F guest atoms at the symmetric (11-24)[1-100] tilt boundary of hcp Ru, substituting for Ru, 3.1 solute atoms per nm² | PBEsol + Landauer transport (remark: the same calculation in r2SCAN missed its lab check on pure metals' clean boundaries; may not be converged) | change in specific resistance relative to the clean grain boundary 0.114 fΩ m² | specific resistance 0.856 fΩ m² | R̄ 60.0 % | area-normalised Landauer conductance, G/A 0.7009 ×10¹⁵ S/m²
reaction Cu(hfac)2* → Cu(hfac)* + hfac* on Al-terminated θ-CuAl2(001) precovered with 21.9 Cu per nm², 1.83 nm² cell, hfac: hexafluoroacetylacetonate | harmonic transition-state theory on r²SCAN+rVV10//rev-vdW-DF2 (remark: the same calculation in rev-vdW-DF2 missed its lab check on clean surfaces' barriers; the surface itself rearranges; counts from the reactant's rearranged layer; the layer is metastable; only an estimate, as no saddle converged; may be too fast, as any rise to the separated fragments isn't counted) | log10 of the reaction probability per incident gas molecule at 300 °C 0.0
2H-aluminum nitride, complex of a germanium substitutional on aluminum and a zinc substitutional on aluminum, charge +1, spin 1/2, about C1 symmetry, nucleus: N with 3 Al at 1.84 to 1.89 Å and 1 Zn at 1.96 Å, 3.29 Å from the atom with the most spin | PBEsol on HSE06 geometries | isotropic part of the nitrogen-14 hyperfine tensor 1.39 MHz | axial part b of the ¹⁴N hyperfine interaction (A∥ = a_iso + 2b) 3.39 MHz | ¹⁴N nuclear quadrupole coupling constant 1.03 MHz | spin-up minus spin-down electron count in the atom's Voronoi cell 0.067 electrons
reaction Hf(CH3O)(MeCp)* → Hf(MeCp)* + CH3O* on Si-terminated HfSi(210) (axes b < c < a) | r²SCAN+rVV10//rev-vdW-DF2 (remark: the same calculation in rev-vdW-DF2 missed its lab check) | transition-state energy relative to the adsorbed reactant 1.90 eV
Al(CH3CH(CH2)CH3)3 adsorbed on Al/Ni-terminated NiAl(110) precovered with 1.2 iPr-dad per nm², 1.64 nm² cell, iPr-dad: 1,4-diisopropyl-1,4-diazabutadiene | rev-vdW-DF2 (remark: this method missed its lab check on clean surfaces; an adsorbed state may be short-lived; it binds differently on the clean surface) | shift in adsorption energy vs. the clean surface (positive if weaker) 0.38 eV
unfunctionalized GaN(10-10), ordered monolayer of the amine C8H19N (R-NH2 → RNH2*, R = octyl), 2.43 molecules per nm², 2 per cell | optB88-vdW on rev-vdW-DF2 geometries (remark: this kind of calculation missed its lab check; such changes were mostly too negative; protons moved, so the layer isn't quite the equation's product) | WF shift vs. uncoated substrate (flat-band vacuum-level step) -0.87 eV
β-Si3N4(0001) with 6.0 F and 6.0 NH per nm², ligand transfer F* + SiHCl(CH3)2 → Cl* + SiHF(CH3)2, which hands Cl to a top Si atom (originally bonded to 3 N and 1 F), 1.50 nm² cell | RPBE//r²SCAN+rVV10 (remark: r2SCAN+rVV10 missed its lab check on barriers) | E_a from the adsorbed state 2.61 eV | E_TS − E_separated reactants 2.93 eV | activation energy of the reverse reaction, measured from the adsorbed products 2.34 eV | overall barrier height with desorption, max(E_j − E_i) for state j after state i 2.93 eV
diamond cubic silicon, complex of a platinum substitutional and a sulfur substitutional, net spin 1 μB at charge +1 and 2 μB at charge 0 | DD-r²SCAN (remark: the spin is unsure; such barriers missed their lab check, and real ones can be far lower) | ΔE_b for e⁻ capture (Marcus), initial charge state +1 0.29 eV | E_b (Marcus), hole capture, q = 0 0.62 eV
reaction MoH2Cp2* → MoH2(Cp)* + (Cp)* on Si-terminated Mo5Si3(110) | optB88-vdW//rev-vdW-DF2 (remark: this method puts whole depositions too far uphill) | surface reaction energy ΔE, each adsorbate in its own cell -1.34 eV
C vacancy (V_C) near the SiO2/4H-SiC(1-100) interface, 5.6 Å into the 4H-SiC from interface 1, at a site bonded to 4 Si | TASK (remark: one site in one model; the same calculation in HSE06 missed its lab check) | effective correlation energy U for defect charge q = -1 -0.05 eV
amorphous oxide of In and Zn in the atomic ratio 1:5, Zn atom (neighbours O at 1.93, 1.94, 1.96 and 2.08 Å; nearest metal Zn at 2.67 Å; 3.89 Å from the defect) at interstitial H (charge +1; as a hydroxyl; nearest metals Zn at 2.4 Å, Zn at 2.5 Å, Zn at 2.5 Å, Zn at 2.6 Å and Zn at 2.6 Å) | LAK on r²SCAN geometries (remark: such values missed their lab check; a learned potential made the glass; includes a lasting rearrangement of the glass) | C_Q (e²qQ/h) of ⁶⁷Zn 15.6 MHz | η_Q 0.30
amorphous oxide of Ga and Zn in the atomic ratio 5:1, O atom (of a hydroxyl; neighbours Ga at 1.84 Å (which has 4 O), Ga at 1.89 Å (5 O); H at 1.044 Å; 1.04 Å from the defect) at interstitial H (charge +1; as a hydroxyl; nearest metals Ga at 2.3 Å, Ga at 2.4 Å, Zn at 2.4 Å, Ga at 2.7 Å and Ga at 2.8 Å), 1 eV broadening, energy scale calibrated to ZnO's measured peak | r²SCAN with half a core hole (remark: such values missed their lab check; a learned potential made the glass) | oxygen K-edge XAS onset (0.25 Mb cross-section threshold) 534.61 eV | intensity-weighted mean energy of the O K-edge absorption (528–548 eV) 540.83 eV | O K-edge NEXAFS peak position (1st of 2) 538.8 eV | energy of the 2nd of 2 maxima in the oxygen K-edge X-ray absorption spectrum 542.5 eV
monoclinic hafnium dioxide (P2_1/c), complex of a magnesium substitutional on hafnium and a silicon substitutional on hafnium, charge -1, spin 1/2, about C1 symmetry, nucleus: O with 1 Si at 1.72 Å and 1 Hf at 2.20 Å, with the most spin | r²SCAN on HSE06 geometries (remark: this charge is never the stable one) | nuclear quadrupole coupling constant of ¹⁷O 7.81 MHz | spin-up minus spin-down electron count in the atom's Voronoi cell 0.511 electrons
amorphous InGaZnO4, O atom (bonded to 1 In, 1 Ga and 2 Zn; 2.37 Å from the defect) at an O vacancy holding one H (charge -1; as H on metal; the missing O was bonded to 2 In and 1 Zn; nearest metals In at 1.8 Å, In at 1.9 Å, Zn at 2.2 Å, Ga at 2.8 Å and Ga at 3.0 Å) | HSE06 on r²SCAN geometries (remark: such values missed their lab check; a learned potential made the glass; the structure isn't a minimum in HSE06; it may ionize in a larger cell; metals trap two of the electrons, and in HSE06 such forms are almost never as stable as charge +1) | ¹⁷O NMR quadrupolar coupling parameter C_Q 3.03 MHz
bare (111)-oriented iridium surface, surface Ir atom (bonded to 9 Ir, and to C and Co of the adsorbate; 0.1 Å above the adsorbate-free surface's top heavy atom) beside intact adsorbed CoCp2, coverage 0.98 per nm² | r²SCAN ΔSCF on r²SCAN+rVV10 geometries (remark: its lab check passed, but had no case like this; partly dissociated, with a bond stretched by over 18%; may be in another magnetic state) | Ir 4f7/2 binding energy (referenced to the Fermi level, calibrated to one measured line) 60.45 eV | Ir 4f7/2 chemical shift referenced to the substrate's own Ir 4f7/2 line -0.36 eV | initial-state contribution to the substrate-referenced iridium 4f7/2 binding-energy shift -0.42 eV | ΔBE_final(Ir 4f7/2) vs. substrate peak 0.06 eV
Re on Sn's site in free-standing monolayer 1T-SnS2 | r²SCAN+rVV10 (remark: such values missed their lab check) | ε(0/−1) − E_v 1.66 eV | E_c − ε(0/−1) 0.30 eV | CTL (0/-1) w.r.t. vacuum -5.46 eV | ε(−1/−2) − E_v 2.45 eV | E_c − ε(−1/−2) -0.49 eV | CTL (-1/-2) w.r.t. vacuum -4.67 eV
3C-gallium(III) phosphide, complex of a nitrogen substitutional on phosphorus and a gallium vacancy, charge -3, C3v symmetry | RPBE at r²SCAN's lattice | average N–Ga bond length (3 bonds of the defect N, 64-site supercell, single k-point) 1.930 Å
cubic strontium titanium oxide (Pm-3m), vanadium substitutional on titanium | HSE (remark: this charge state isn't settled) | V–O nearest-neighbour bond length for charge +1 1.85 Å | displacement of V from the lattice site in charge state +1 0.03 Å | V–O nearest-neighbour bond length for charge 0 1.84 Å | displacement of V from the lattice site in charge state 0 0.00 Å | V–O nearest-neighbour bond length for charge -1 1.98 Å | displacement of V from the lattice site in charge state -1 0.00 Å
amorphous oxide of In and Zn in the atomic ratio 1:2, O atom (neighbours Zn at 1.93 Å (which has 3 O), Zn at 2.01 Å (4 O), In at 2.18 Å (6 O), In at 2.20 Å (5 O); 2.59 Å from the defect) at an O vacancy (charge +2; the missing O was bonded to 3 In and 1 Zn; nearest metals In at 2.2 Å, Zn at 2.2 Å, In at 2.5 Å, In at 2.5 Å and Zn at 3.2 Å), 1 eV broadening, energy scale calibrated to ZnO's measured peak | r²SCAN with half a core hole (remark: such values missed their lab check; a learned potential made the glass; includes a lasting rearrangement of the glass) | oxygen K-edge XAS onset (0.25 Mb cross-section threshold) 531.45 eV | intensity-weighted mean energy of the O K-edge absorption (528–548 eV) 538.54 eV | O K-edge NEXAFS peak position (1st of 2) 533.8 eV | energy of the 2nd of 2 maxima in the oxygen K-edge X-ray absorption spectrum 538.2 eV
α-cristobalite SiO2(101) with 4.9 single silanols per nm², band of the O-H stretch of hydrogen-bonded OH bonded to Si (the lower in wavenumber of 2 such; one mode per cell) at the reacting site after the step Hf-O-H* + AlMe3 → Hf-O-AlMe2* + CH4 (earlier: HfCl4 binds at O-H and loses Cl as HCl, then H2O replaces the grafted group's Cl with OH, releasing HCl (three times)), 1.6 nm² cell | GGA-PBEsol (remark: the product may have lower forms) | average length of the stretching bonds 1.044 Å
an O vacancy near the interface of HfSiO4 on Si(001), 7.1 Å into the amorphous HfSiO4 from interface 1, the upper (001) face of Si against HfSiO4, at a site bonded to 2 Hf + 1 Si | HSE (remark: one site in one model; a nearby site is lower; a lower state of another sort isn't counted; not converged with the cell's size; a lower structure may be missing; this method missed its lab check) | effective correlation energy U for defect charge q = +1 -1.74 eV
Ta3N5 (amorphous), reaction Ta-N + H2S → Ta-SH + H-N of one molecule with one Ta-N bond, at one 2.09 Å bond picked as typical, with the attacked Ta bonded to 5 N, and the leaving N to 4 Ta at angles of 97°, 99° and 148° to the bond | transition-state theory on r²SCAN+rVV10 (remark: not checked against measurements; a learned potential made the glass; other bonds change too; may be several orders of magnitude too high; the search is unsure in glasses with a metal; the attacked bond doesn't fully break; no tunnelling or back reaction) | log10 of the rate constant in s⁻¹ from the pre-reaction complex at 25 °C 8.0 | log10 of the reaction rate per bond in s⁻¹ at 25 °C, in equilibrium with the gas at 1 bar -28.1
amorphous oxide of In and Ga in the atomic ratio 1:2, In atom (neighbours O at 2.09, 2.10, 2.18, 2.26 and 2.27 Å; nearest metal Ga at 3.04 Å; 3.14 Å from the defect) at an O vacancy (charge +1; the missing O was bonded to 3 Ga; nearest metals Ga at 1.6 Å, Ga at 1.8 Å, Ga at 2.1 Å, In at 3.1 Å and Ga at 3.6 Å) | r²SCAN (remark: not checked against measurements; a learned potential made the glass; it may ionize in a larger cell; this method's Ga and In couplings were 30 to 70% too small in two measured radicals; the isotropic part lacks core polarization; this form is never the stable one in HSE06) | a_iso(¹¹⁵In) 125 MHz | principal value of A(¹¹⁵In) with the smallest magnitude 123 MHz | principal value of A(¹¹⁵In) with the second-largest magnitude 123 MHz | largest-magnitude principal value of the ¹¹⁵In hyperfine tensor 128 MHz
gaseous SeH(OSiMe3), name: hydrido(trimethylsiloxo)selenium | binary-encounter-Bethe (BEB) theory on G0W0 levels//ωB97X-D3(BJ) (remark: not checked against measurements) | σ_ion (total, electron impact, 10 eV) 0.221 Å² | σ_ion (total, electron impact, 12 eV) 0.913 Å² | σ_ion (total, electron impact, 15 eV) 2.84 Å² | σ_ion (total, electron impact, 20 eV) 7.39 Å² | σ_ion (total, electron impact, 30 eV) 13.6 Å² | σ_ion (total, electron impact, 50 eV) 18.3 Å²
amorphous In-Ga-Zn oxide (In:Ga:Zn = 3:2:1), In atom (bonded to 5 O and 1 H; to 6 O without the defect; 2.22 Å from the defect) at an O vacancy holding one H (charge +1; as H on metal; the missing O was bonded to 3 In and 1 Ga; nearest metals In at 2.1 Å, In at 2.3 Å, In at 2.3 Å, Ga at 2.4 Å and Ga at 3.7 Å) | r²SCAN (remark: such values missed their lab check, which had only other elements; a learned potential made the glass) | ¹¹⁵In NQCC (C_Q) 217 MHz | η_Q 0.31
a-Ga2O3, O atom (neighbours Ga at 1.85 Å (which has 4 O), Ga at 1.88 Å (3 O), Ga at 1.90 Å (5 O); 5.4 Å from the defect) at an O vacancy holding one H (charge 0; as H on metal; the missing O was bonded to 3 Ga; nearest metals Ga at 2.0 Å, Ga at 2.1 Å, Ga at 2.1 Å, Ga at 3.0 Å and Ga at 3.2 Å) | LAK on r²SCAN geometries (remark: a learned potential made the glass; this form is never the stable one in HSE06) | spin-up minus spin-down s-electron count in the atomic PAW sphere 0.005 electrons | p-electron spin moment of the atom within its PAW sphere 0.050 electrons
vapor-phase oxidative addition (OA) step IrH(CO)3 + CH3OH → IrH2(CH3O)(CO)3 | ωB97M-V//ωB97X-D3(BJ) (remark: this method missed its lab check on transition metals' reaction enthalpies) | reaction enthalpy ΔH_r (298 K) -0.6 kJ mol⁻¹ | free enthalpy of reaction Δ_rG at 100 °C and 1 bar 64.7 kJ mol⁻¹ | free enthalpy of reaction Δ_rG at 200 °C and 1 bar 82.7 kJ mol⁻¹ | free enthalpy of reaction Δ_rG at 300 °C and 1 bar 100.5 kJ mol⁻¹ | free enthalpy of reaction Δ_rG at 400 °C and 1 bar 118.3 kJ mol⁻¹
hexagonal lanthanum(III) oxide, complex of a zirconium substitutional on lanthanum and an oxygen self-interstitial, charge 0, spin 1/2, about Cs symmetry, nucleus: O with 1 O at 2.12 Å and 5 La at 2.42 to 2.99 Å, with the most spin | PBEsol on HSE06 geometries (remark: this charge is never the stable one) | isotropic part of the ¹⁷O hyperfine tensor -77.0 MHz | axial component of the ¹⁷O hyperfine tensor, (A∥ − A_iso)/2 -66.1 MHz | nuclear quadrupole coupling constant of ¹⁷O -6.62 MHz | spin-up minus spin-down electron count in the atom's Voronoi cell 0.444 electrons
interfacial N dangling bond backed by two Ga and one Al, with F added, in Si3N4 on the polar faces of Al0.25Ga0.75N, 1.0 Å into the Al0.25Ga0.75N from interface 2, the N face, (000-1), of Al0.25Ga0.75N against Si3N4 | HISS (remark: one site in one model; the defect moves or rebonds away from this site; the site was built around H, so may be tight; a lower structure may be missing; the passivant doesn't stay bonded at the defect; its depth differs with its charge; not checked against measurements) | passivation reaction energy relative to F2 molecules, with the Fermi level at Al0.25Ga0.75N midgap (negative if exothermic) -2.77 eV | reaction energy for defect + HF → passivated defect + 1/2 H2 (negative if exothermic), Fermi level at midgap of Al0.25Ga0.75N 0.27 eV
OH/H-terminated Si0.5Ge0.5(100) (OH on Si and H on Ge of each dimer, alternating sides along the row), I atom (bonded to Si of the surface) of reacted SiH2I2 (split into H2ISi (on Ge) and I (on Si)), coverage 0.82 per nm² | PBEsol ΔSCF on r²SCAN+rVV10 geometries (remark: its lab check passed, but had no case like this; one random arrangement of the alloy; other products may be lower) | I 3d5/2 BE (vs. E_vac of the adsorbate-free surface, one-point calibration to experiment) 624.19 eV
amorphous In-Ga-Zn oxide (In:Ga:Zn = 1:2:1), random atom, defect-free | r²SCAN ΔSCF (remark: not checked against measurements; a learned potential made the glass) | mean shift in O 1s core-electron binding energy (ΔCEBE) across 64 sites, measured from the oxygen average in the defect-free film 0.01 eV | O 1s chemical shift with respect to the average O 1s binding energy in the defect-free film, lowest of 64 sites -0.84 eV | highest O 1s core-level shift among 64 sites, relative to the mean O 1s binding energy of the defect-free film 0.93 eV | 1σ scatter in ΔE_B(O 1s) over 64 sites 0.43 eV | O 1s core-level binding energy shift relative to the O average in the defect-free film, averaged over the 6 sites bonded to 2 Ga and 1 Zn 0.22 eV | mean shift in O 1s core-electron binding energy (ΔCEBE) across the 3 sites whose first coordination shell is 3 Ga, measured from the O average in the defect-free film 0.53 eV
reaction N2O* → NO* + N* on Rh(111) precovered with 1.3 hfac per nm², 1.57 nm² cell, hfac: hexafluoroacetylacetonate | harmonic transition-state theory on RPBE//rev-vdW-DF2 | log₁₀(k_−1/s⁻¹), reverse step, per site with θ = 1 for each reacting adsorbate, T = 300 °C -5.7 | log₁₀ of the reaction probability per gas-surface collision at 300 °C, without blocking by the layer -10.6